- SnSi2 (space group P-3m1, No. 164): GFN1-xTB (tight binding) incompressibility 68 GPa
- Si2CGe (space group I-42d), -1.5% biaxial strain in the (100) plane: DFT (PBEsol) average volume per atom 14.6 Å³ per atom
- 2H-TaSe2 (space group P63/mmc, No. 194): DFT-LDA (remark: doubtful: it includes the strain energy of another functional's geometry) total energy with respect to the R3m structure 4.08 meV/atom
- ordered FeSe0.5Te0.5 (space group P3m1, No. 156): PW91 magnetization M 0.00 μ_B/atom